Calculated properties

r²SCAN predicts that Al16Ru7Ti6 in Fm-3m has a heat of formation of -0.6 eV atom⁻¹.